Simulation summary

Formula	Symmetry	Case	Functional	Remark	Result
a-In–Ga–Zn–O with cation ratio In:Ga:Zn = 1:1:2	-	O atom (of those within 4 Å) whose 1s level changes most at interstitial H (charge -1)	HSE06 on r2SCAN geometries	such values missed their lab check; a learned potential made the glass; some sites include a lasting rearrangement of the glass; most sites probably have a lower form	average absolute ¹⁷O quadrupole coupling constant C_Q for 33 sites 3.66 MHz; smallest absolute ¹⁷O quadrupole coupling constant C_Q among 33 sites 1.16 MHz; max abs(C_Q) of ¹⁷O over 33 sites 5.70 MHz; standard deviation (1σ) of the magnitude of the ¹⁷O quadrupolar coupling constant C_Q over 33 sites 1.31 MHz; ¹⁷O C_Q magnitude (mean of the 4 sites with 2 In and 1 Ga neighbors) 4.45 MHz; mean abs(C_Q) of ¹⁷O over 3 sites coordinated by 2 In, 1 Ga and 1 Zn 2.51 MHz
O-deficient site (V_O) with added N close to the a-HfO2/a-SiO2 interface	-	at a depth of 2.7 Å in amorphous HfO2 from interface 1	DFT-r2SCAN	one site in one model; the glass itself may hold the carrier; includes a wider rearrangement of the stack; the same calculation in HSE06 missed its lab check	trap energy ET − EV for the +3/+1 transition, with respect to the a-HfO2 valence band 0.75 eV
Al(CH3)2Cl* → Al(CH3)2* + Cl* on Al/Ni-terminated NiAl(110) with 1.2 iPr-dad per nm²	-	1.64 nm² cell, iPr-dad: 1,4-diisopropyl-1,4-diazabutadiene	r2SCAN+rVV10//rev-vdW-DF2	the same calculation in rev-vdW-DF2 missed its lab check on clean surfaces' barriers; the saddle has no imaginary mode on a rigid slab; the clean surface's cell may differ in width	difference in gas-referenced transition-state energy between the covered and clean surfaces (covered − clean) -0.24 eV
diamond cubic Si	Fd-3m	Au on Si's site next to Ge on Si's site, net spin 2 μB at charge +1 and 3 μB at charge 0	DFT-HSE06	the spin is unsure; such energies were too low in their lab check	vertical photoluminescence energy for electron capture at charge +1 0.79 eV; vertical excitation energy from the defect level to the CBM, initial charge state 0 0.99 eV; vertical emission energy for radiative capture of a hole by the defect in charge state 0 0.15 eV; E_opt (vertical), hole photoionization to the valence band from charge +1 0.35 eV
sapphire (Al2O3)	-	niobium replacing aluminum, charge -1, spin 3/2, about C3 symmetry, nucleus: O with 3 Al at 1.79 to 1.93 Å and 1 Nb at 2.11 Å, 2.11 Å from the atom with the most spin, mean of 3 alike	PBEsol on HSE06 geometries	-	¹⁷O isotropic hyperfine coupling constant 0.61 MHz; electron–nuclear dipolar coupling constant T for ¹⁷O (A∥ = A_iso + 2T) 1.81 MHz; quadrupolar coupling constant χ of oxygen-17 2.01 MHz; spin density integrated over the atom's Voronoi cell 0.125 electrons
one hydrogen atom introduced into the amorphous Ru72B28 structure	-	in one simulation cell, at the highest saddle point of the most favorable long-range diffusion path, 1.67, 1.69 and 1.75 Å from neighboring Ru atoms	DFT-r2SCAN	a learned potential made the glass	imaginary vibrational wavenumber of the hydrogen atom in a frozen host matrix, lowest of three modes 648 cm^-1; middle of the three H normal-mode frequencies in a rigid host 1435 cm^-1; ν_max of the three H modes (host fixed) 1921 cm^-1
Al,Nb co-doped antipolar orthorhombic Pbca HfO2 with 6.25% Al and 6.25% Nb on the cation sites	-	in-plane lattice fixed to the polar phase's (001) plane at 0% biaxial strain, most stable orientation of this phase, one Hf28Al2Nb2O64 special quasirandom structure	DFT-PBEsol	not checked against measurements	pseudocubic lattice parameter, shortest axis 4.980 Å; length of the middle pseudocubic axis 5.002 Å; largest of the three pseudocubic cell lengths 5.230 Å
TaN	P-62m	beryllium diffusion via vacancies, replacing tantalum, with a tantalum-site vacancy as its partner	optB86b-vdW on r2SCAN geometries	not checked against measurements; may not be converged with the cell's size	solute–vacancy binding energy (positive = attractive) 0.36 eV
VN	P-6m2	tin diffusion via vacancies, occupying the V lattice site, associated with a missing V atom	RPBE on r2SCAN geometries	not checked against measurements; a structure wasn't relaxed in its final electronic state	solute–vacancy binding energy (positive = attractive) 0.65 eV
Ge–O bond cleavage in Ge(OH)-OGeOH (a cluster model of GeO) by HF2⁻ in aqueous solution	-	plus 3 explicit H2O, etchant conc. 1 M, proceeding associatively	PBE0-D3(BJ)/SMD//B3LYP-D4	this method missed its lab check; the change with temperature is unreliable	log10 of the pseudo-first-order Eyring rate constant per bond in s⁻¹ at 80 °C and 1 mol/L etchant 4.8
CoSi2	Fm-3m	iron diffusion via vacancies, Co-substitutional, in a pair with V_Co, rich limits at Δμi = 0 or zero vacancy formation energy, whichever is reached first, without other compounds	optB86b-vdW on r2SCAN geometries	the same calculation in r2SCAN missed its lab check; an upper bound; a lower path may be missing; diffusion in real samples may be far faster	diffusion activation energy at the equilibrium vacancy concentration under Co-rich conditions 4.31 eV; diffusion activation energy at the equilibrium vacancy concentration under Si-rich conditions 2.97 eV
Nb_3 on clean rutile TiO2(110)	-	energetically preferred 3D or upright adsorption geometry	r2SCAN+rVV10	depends on the slab's thickness	shortest Nb-Nb bond length in the cluster 2.20 Å; shortest interatomic distance to O in the surface 2.02 Å; net atomic charge summed over the cluster, Bader method 2.14 e; net Hirshfeld spin moment of the cluster 2.7 μB; cluster/support interaction energy with the isolated cluster kept at its adsorbed geometry (positive for attraction) 7.70 eV
NbAl3	I4/mmm	manganese replacing aluminum, energetically preferred site among the inequivalent ones	optB86b-vdW on r2SCAN geometries	not checked against measurements	Mn impurity formation energy, referenced to bulk Mn and bulk Al 1.09 eV
bare Mo(110)	-	band of the in-plane vibration of H bonded to three Mo (mixed with the up-and-down vibration of H bonded to three Mo; 2 modes per cell) at the reacting site after the step BH3 → BH2* + H*, 1.1 nm² cell	DFT-PBEsol	not checked against measurements; the product may have lower forms	IIR per cell (E ⊥ surface) 0.3 km/mol
clean hexagonal La2O3(0001)	-	C atom (bonded to N and 2 C, and to La of the surface) of intact adsorbed aniline, adsorbed at a surface density of 0.83 × 10¹⁴ per cm²	PBEsol ΔSCF on r2SCAN+rVV10 geometries	not checked against measurements; a little less sure, as it converged slowly	C 1s CLS (ref. C bonded to N and 2 C in gaseous aniline) -0.46 eV
third transition state in the aqueous cleavage of the Si-O bond of Si(OSiH3)(OH)F-OSiH3 (a cluster model of SiO2) by two HF	-	3 further explicit waters, etchant at 1 mol/L, its parts already together, associative path; at this point: Si-O breaks	B3LYP-D4/C-PCM	-	r(Si–O_leaving) 2.265 Å; imaginary frequency (absolute value) 156 cm^-1
baddeleyite-type HfO2	-	strontium–lithium complex (Sr_Hf–Li_i), net magnetization 1 μB (q = +2), 0 μB (q = +1)	HISS	the carrier changes its orbital on the way; the host also self-traps holes; such barriers missed their lab check, and real ones can be far lower	hole capture barrier from Marcus theory (initial charge state +1) 0.06 eV
a-In–Ga–Zn–O with cation ratio In:Ga:Zn = 1:1:4	-	O atom (neighbours Ga at 1.90 Å (which has 4 O), Ga at 1.93 Å (4 O), Zn at 2.04 Å (4 O), In at 2.33 Å (5 O); 3.16 Å from the defect) at an O vacancy (charge 0; the missing O was bonded to 2 In and 2 Zn; nearest metals In at 1.5 Å, Zn at 1.8 Å, Zn at 2.2 Å, Ga at 3.0 Å and In at 3.1 Å), 1 eV line broadening, absolute energy scale set by the measured peak of ZnO	r2SCAN with a full core hole	not checked against measurements; a learned potential made the glass	O K-edge XAS peak cross-section (1st of 2 peaks) 1.15 Mb; O K-edge absorption cross section at the 2nd of 2 peaks 0.86 Mb
aqueous oxidation of the Ge-Si bond in GeH(SiH3)(OH)-SiH3, a cluster model of SiGe, by peracetic acid with HF	-	3 additional explicit water molecules, 1 M preassociated etchant, stepwise oxidation	r2SCAN-D4/SMD//B3LYP-D4	this method missed its lab check	Gibbs free energy of the reactant complex relative to the separated reactants at 25 °C 18.3 kJ/mol; Gibbs energy change at 25 °C on going from the separated reactants to transition state 1 (Si-O formation accompanied by 3 H transfers) 54.7 kJ/mol; free energy of the intermediate before bond cleavage with respect to the isolated reactants at 25 °C 51.1 kJ/mol; Gibbs energy of the second transition state relative to the separated reactants (Ge-O forms, Ge-Si breaks, O-O breaks and 3 H transfers, 25 °C) 38.7 kJ/mol; Gibbs energy ΔG of the post-reactive complex relative to the reactants at infinite separation (25 °C) -426.3 kJ/mol
single Ru adatom on Ta(110) with Mn in a quarter of its top layer	-	-	DFT-PBEsol	the clean slab's structure differs between functionals; the added element's arrangement is assumed	d_min(adatom–Mn) at the lowest-energy adsorption site 2.29 Å; had at the global-minimum site (zero at the clean surface's outermost atom) 1.14 Å; net atomic charge from Bader analysis at the most stable site -0.93 e; adatom local spin magnetic moment, magnitude, by Hirshfeld analysis at the energetically most favourable site 0.02 μB
wurtzite-structure AlN containing 8.33 at.% zinc and 8.33 at.% hafnium relative to total cations	-	(0001) film, equibiaxial strain +3%, one SQS realization (Al40Zn4Hf4N48), lowest unconstrained path found for polarization switching in 48 f.u.	r2SCAN+rVV10	-	average volume per cation in the transition-state structure 22.37 Å3; c/a at the transition state 1.496; computed band gap Eg (at the transition state) 2.83 eV
reaction Ir(CH2CHCHCH2)Cp(g) → Ir(s) + 9/2 C2H2(g) + H2(g)	-	-	optB88-vdW//rev-vdW-DF2	this method missed its lab check, putting depositions too far uphill	electronic energy of reaction 8.53 eV; Gibbs reaction energy at 200 °C, all gases at 1 bar each 4.48 eV; Gibbs reaction energy at 300 °C, all gases at 1 bar each 3.75 eV; Gibbs reaction energy at 400 °C, all gases at 1 bar each 3.02 eV
the reaction Si2H6* → SiH3SiH2* + H* on Ru(0001) precovered with 11.8 F per nm²	-	1.02 nm² cell	rev-vdW-DF2	this method missed its lab check on clean surfaces' barriers; it may split as it lands; the barrier may be too high, as the path starts above the reactants' lowest state; an earlier saddle may be higher	Ea from the adsorbed reactant 0.82 eV
ZrN	Fm-3m	He trapped at a vacancy of Zr, He next to 6 N	DFT-r2SCAN	-	smallest ħω of the three localized He modes in a rigid host lattice 55 meV; intermediate ħω of the three localized He modes in a rigid host lattice 55 meV; highest He vibrational frequency ħω in the rigid-lattice approximation 55 meV
OH(ads) → H(ads) + O(ads) on Ni/Si-terminated NiSi(111) with a preadsorbed O coverage of 13.0 nm⁻²	-	1.16 nm² of surface per periodic cell	harmonic transition-state theory on r2SCAN+rVV10//rev-vdW-DF2	the same calculation in rev-vdW-DF2 missed its lab check on clean surfaces' barriers; the surface itself rearranges; the layer rearranges into a lower form than its reference; an adsorbed state may be short-lived; the layer has a lower arrangement that the search missed; may include a further rebuilding of the surface; may be too fast, as any rise to the separated fragments isn't counted	log10 of the backward rate constant in site⁻¹ s⁻¹ at 300 °C and unit coverages 3.5
amorphous Ga-Zn oxide (Ga:Zn = 1:5)	-	Zn atom (bonded to 4 O at 1.87 to 2.17 Å), defect-free, quenched sample 6	HSE06 on r2SCAN geometries	such values missed their lab check; a learned potential made the glass	C_Q(⁶⁷Zn) 36.0 MHz
alpha-quartz SiO2	P3221	Al on Si's site next to interstitial Li, charge +1, spin 1/2, about C1 symmetry, nucleus: Si with 4 O at 1.60 to 1.64 Å, 3.85 Å from the atom with the most spin	DD-PBE0 on HSE06 geometries	HSE06, which gave the structure, may spread the hole too far; the isotropic part lacks core polarization	isotropic hyperfine constant a(²⁹Si) 2.42 MHz; A_dip(²⁹Si) (A∥ = A_iso + 2A_dip) -0.42 MHz
gaseous BCl(OH)2	-	name: chlorodihydroxyborane	binary-encounter-Bethe (BEB) theory on G0W0 levels//ωB97X-D3(BJ)	not checked against measurements	total cross section for ionization by electron impact at 200 eV 7.00 Å²; total cross section for ionization by electron impact at 500 eV 4.24 Å²; total cross section for ionization by electron impact at 1000 eV 2.61 Å²
F on O's site in amorphous Ga-Zn oxide (Ga:Zn = 1:1)	-	at an O site originally bonded to Ga at 1.89 Å, Zn at 1.94 Å, Zn at 1.97 Å, Zn at 2.05 Å	HISS	a learned potential made the glass; not checked against measurements; one site in one model; includes a lasting rearrangement of the glass	Fermi level, counted upwards from the conduction band minimum, at which the ion takes two electrons and parts into a neutral O vacancy and a distant ion (charge +1) -0.60 eV
MgSiO3 (amorphous)	-	reaction Mg-O + NH3 → Mg-NH2 + H-O of one molecule with one Mg-O bond, one representative 1.96 Å Mg–O bond, attacked Mg bonded to 4 O, leaving O bonded to 1 Si and 3 Mg at 90°, 95° and 156° to the bond, molecule beside it, before reaction	r2SCAN+rVV10	a learned potential made the glass; other bonds change too	distance between the attacked Mg and the leaving O 2.00 Å; distance from the molecule-derived N to the attacked Mg site 2.44 Å; distance of the transferred hydrogen atom from the molecule's nitrogen atom 1.03 Å; internuclear distance r from the migrating H to the leaving-group O 1.60 Å
gaseous n-C3F7OCF=CF2	-	name: perfluoro(propyl vinyl ether)	binary-encounter-Bethe (BEB) theory on G0W0 levels//ωB97X-D3(BJ)	not checked against measurements	total cross section for ionization by electron impact at 100 eV 19.9 Å²; total cross section for ionization by electron impact at 200 eV 18.5 Å²; total cross section for ionization by electron impact at 500 eV 12.3 Å²; total cross section for ionization by electron impact at 1000 eV 7.90 Å²
Nb2O5 (amorphous)	-	reaction Nb-O + CH3OH → Nb-OCH3 + H-O of one molecule with one Nb-O bond, one representative site, d(Nb–O) = 2.05 Å, ∠Nb–O–Nb = 110°, attacked Nb bound to 7 O, leaving O to 2 Nb	r2SCAN+rVV10	barely checked against measurements; a learned potential made the glass; other bonds change too; probably about 0.2 eV too low, to judge by coupled cluster on molecules; the search is unsure in glasses with a metal; includes the molecule's move from another atom, where it may react more easily; the attacked bond doesn't fully break	activation barrier ΔE‡ referenced to the molecule's most stable precursor state at the bond 1.34 eV